With GGA-PBEsol, we obtain for the (11-20) facet of RbTlS (P3m1, No. 156) (4.3 Å thick film) a surface energy of 0.23 J/m2.
Calculations on the (001) facet of LaSeO3F (P21/m, No. 11) (6.7 Å thick film) with SevenNet-l3i5+D3(BJ) (machine-learned potential) yield a surface energy of 0.46 J/m2.
With DFT-LDA, we obtain for the (001) facet of HfCoAl2 (Cmcm, No. 63) (9.9 Å thick film) (remark: doubtful: it includes the strain energy of another functional's geometry) a surface energy of 2.30 J/m2.
With HSE, we obtain for the (001) facet of PdPS (P213, No. 198) (11.6 Å thick film) (remark: doubtful: it includes the strain energy of another functional's geometry) a surface energy of 0.24 J/m2.
With GGA-PBEsol, we obtain for the (110) facet of L21 TiMn2Ge (8.2 Å thick film) (remark: doubtful) a surface energy of 2.29 J/m2.
Calculations on the (11-20) facet of TiAuAl (P63/mmc, No. 194) (6.6 Å thick film) with r²SCAN yield a surface energy of 1.71 J/m2.
Calculations on the (110) facet of YSc2Cu (Cmcm, No. 63) (4.2 Å thick film) with r2SCAN+rVV10 yield a surface energy of 1.47 J/m2.
With rMS-RPBEl, we obtain for the (100) facet of YCu4As2 (P42/mnm, No. 136) (11.0 Å thick film) (remark: doubtful: it includes the strain energy of another functional's geometry) a surface energy of 0.97 J/m2.
Calculations on the (010) facet of SnBiSe3 (P21/m, No. 11) (4.0 Å thick film) with DFT-LDA (remark: doubtful: it includes the strain energy of another functional's geometry) yield a surface energy of 0.38 J/m2.
With mBEEF, we obtain for the (100) facet of Zr2Ag3 (P4/nmm, No. 129) (7.0 Å thick film) (remark: doubtful: it includes the strain energy of another functional's geometry) a surface energy of 1.55 J/m2.
Calculations on the (100) facet of Ni6GeTe2 (I4mm, No. 107) (7.4 Å thick film) with GGA-PBEsol yield a surface energy of 1.24 J/m2.
With HSE, we obtain for the (100) facet of Hf2TaMoSi2 (Pmn21, No. 31) (5.3 Å thick film) (remark: doubtful: it includes the strain energy of another functional's geometry) a surface energy of 2.97 J/m2.